When PbHg2Zn2S5 (space group Imm2) (on the lattice of CdHg2Zn2S5) is calculated with PBE, the m_e* is 0.44 m_0.

We ran PBE+D3(BJ) on zinc tin trioxide (ZnSnO3) (space group #161) (under biaxial strain of +3% in the (0001) plane) and found that its m_e* is 0.16 m_0.

We ran AM05 on wurtzite GaP (space group P63mc) (-1.5% biaxial strain in the (0001) plane, other dimensions held) and found that its m_e* is 0.33 m_0. Measurements on GaP (F-43m) find an electron mass of 0.25 m_e (n-type, cyclotron mass, B along [100], pulsed-field cyclotron resonance).

We ran RPBE on TiBi2MgO6 (space group #146) and found that its m_e* is 0.92 m_0.

When a two-dimensional (2D) nanosheet of ScSbSe3 is calculated with LDA, the m_e* is 0.20 m_0.

When Li9P2N (space group R-3m) (+1.5% biaxial strain in the (10-10) plane) is calculated with PBEsol (remark: doubtful), the m_e* is 0.38 m_0.

When SrSnO2 (space group P4mm) is calculated with rev-vdW-DF2, the m_e* is 0.39 m_0.

We ran r²SCAN+D3(BJ) on ordered Hf0.5Zr0.5Cl4 (space group #3) (under biaxial strain of +0.75% in the (001) plane) (remark: doubtful) and found that its m_e* is 7.22 m_0.

When ordered Ge0.5Si0.5O2 (space group #9) is calculated with r²SCAN, the m_e* is 0.51 m_0.

When ZnMg6S7 (space group #166) (uniaxially strained by +2% along [0001], zero transverse strain) is calculated with PBEsol, the m_e* is 0.40 m_0.

We ran PBE+D4+SOC on Zn4Te2SSe (space group #38) (at a pressure of 6 GPa) and found that its m_e* is 0.15 m_0.

We ran revPBE+D3(BJ) on GaInCu2O4 (space group #10) (remark: doubtful: the gap is so narrow that the bands may be inverted) and found that its m_e* is 0.47 m_0.

When 2H-SiC (space group P63mc) (-1.5% uniaxial strain along [0001], other dimensions held) is calculated with WC, the m_e* is 0.35 m_0. In the lab, unstrained SiC (phase not stated) shows an electron mass of 0.6 m_e.

We ran PBEsol on orthorhombic barium indium oxide (uniaxially strained by -2.25% along [100], zero transverse strain) and found that its m_e* is 0.26 m_0.

When Mo2W2S3Se5 (space group #156) (-3% (0001) biaxial strain, out-of-plane dimension fixed) is calculated with LDA, the m_e* is 0.44 m_0.

We ran PBE on a sheet of GeBi2Te4 (+2% uniaxial strain along a shortest lattice vector) (remark: doubtful: the gap is so narrow that the bands may be inverted) and found that its m_e* is 0.09 m_0.

When Al3PAs2 (space group #156) is calculated with PBE, the m_e* is 0.33 m_0.

We ran rev-vdW-DF2 on boron nitride (BN) (space group #187) (remark: doubtful: the result may have an error that comes from the set-up or the analysis) and found that its m_e* is 0.83 m_0.

We ran AM05 on antarcticite (CaH12O6Cl2) and found that its m_e* is 0.46 m_0.

We ran PBEsol+D3(BJ) on GeSi2O6 (space group #5) and found that its m_e* is 0.52 m_0.

We ran RPBE on Zn2MgSe3 (space group #44) (uniaxially strained by +4.5% along [001], zero transverse strain) and found that its m_e* is 0.13 m_0.

When cubic lead(II) titanate (space group #221) is calculated with PBEsol (remark: doubtful), the m_e* is 0.65 m_0.

When Au2BiSbS4 (space group Cc) (+0.5% uniaxial strain along [001]) is calculated with PBE (remark: doubtful), the m_e* is 0.85 m_0.

We ran r²SCAN+rVV10 on Sc2GeSiO7 (space group #8) (under biaxial strain of +0.8% in the (001) plane) and found that its m_e* is 2.08 m_0.